Computed values

formula & symmetry & system & method & result \\
\hline
α-PbO2-type germania & - & under +4.5% shear between [010] and [100] & r2SCAN+D3(BJ)-ATM & total energy per atom referenced to zero strain 10.32 meV per atom; shear stress τ 8.040 GPa \\
orthorhombic KNbO$_{3}$ (potassium niobium oxide) & Amm2 & under biaxial strain of +1.2% in the (001) plane & MACE-MPA-0 (machine-learned potential) & total energy per atom referenced to zero strain 3.245 meV per atom; average in-plane stress (σ$_{xx}$ + σ$_{yy}$)/2 (tensile > 0) 3.102 GPa \\
monoclinic AlBN$_{2}$ & Pc & [001] axis strained uniaxially by +1.5% & r2SCAN+rVV10 & total energy per atom referenced to zero strain 3.205 meV per atom; applied uniaxial stress (σ > 0 for tension) 7.969 GPa \\
tetragonal MgLi$_{2}$SiTe$_{4}$ & I$\bar{4}$2m & [100] axis strained by +2%, remaining dimensions unchanged & LDA & total energy per atom referenced to zero strain 1.522 meV per atom; applied uniaxial stress (σ > 0 for tension) 0.888 GPa \\
tetragonal CaSnTe$_{2}$ & P4/mmm & under biaxial strain of -3% in the (001) plane & PBEsol & total energy per atom referenced to zero strain 24.38 meV per atom; average in-plane stress (σ$_{xx}$ + σ$_{yy}$)/2 (tensile > 0) -4.439 GPa \\
Mg2SSe & P-4m2 & +1% biaxial strain in the (100) plane & PET-MAD-S 1.6 (machine-learned potential) & total energy per atom referenced to zero strain 1.360 meV per atom; average in-plane stress (σ$_{xx}$ + σ$_{yy}$)/2 (tensile > 0) 0.896 GPa \\
monoclinic RuPSe & P2$_{1}$/c & under biaxial strain of +0.75% in the (001) plane & PET-OMat-S (machine-learned potential) & total energy per atom referenced to zero strain 2.277 meV per atom; average in-plane stress (σ$_{xx}$ + σ$_{yy}$)/2 (tensile > 0) 2.826 GPa \\
zinc-blende boron phosphide & F$\bar{4}$3m & under biaxial strain of -3.6% in the (111) plane & r²SCAN & total energy per atom referenced to zero strain 48.18 meV per atom; average in-plane stress (σ$_{xx}$ + σ$_{yy}$)/2 (tensile > 0) -19.56 GPa \\
trigonal TeS$_{2}$ (tellurium disulfide) & P$\bar{3}$m1 & under biaxial strain of +3% in the (0001) plane & PET-OMat-S+D3(BJ) (machine-learned potential) & total energy per atom referenced to zero strain 13.23 meV per atom; average in-plane stress (σ$_{xx}$ + σ$_{yy}$)/2 (tensile > 0) 2.743 GPa \\
AlB2N2P & I-4m2 & +3% uniaxial strain along [110], other dimensions held & PBEsol & total energy per atom referenced to zero strain 9.259 meV per atom; applied uniaxial stress (σ > 0 for tension) 10.75 GPa \\
tetragonal platinum monosulfide & - & under biaxial strain of -2.4% in the (110) plane, other dimensions fixed & PET-OMat-S (machine-learned potential) & total energy per atom referenced to zero strain 22.29 meV per atom; average in-plane stress (σ$_{xx}$ + σ$_{yy}$)/2 (tensile > 0) -8.686 GPa \\
MgTe & R3m & +1% biaxial strain in the (0001) plane, other dimensions held & PBEsol+D3(BJ) & total energy per atom referenced to zero strain 1.758 meV per atom; average in-plane stress (σ$_{xx}$ + σ$_{yy}$)/2 (tensile > 0) 0.871 GPa \\